## (001) MnP-type CoP surface, 10.9 Å thick film
GGA-PBEsol results
specific surface energy: 1.79 J m⁻²